First-principles data

## interstitial O at the (8 -9 1 12)/(3 2 -5 -18) asymmetric grain boundary (64°) of hcp Ru, site no. 99 of 159 in order of increasing energy from a machine-learning potential, 0.8 solutes per nm²
DFT (r2SCAN) results
remark: not checked against measurements
segregation energy E_seg, referenced to the lowest-energy site in bulk Ru (negative means segregation is favorable): -0.70 eV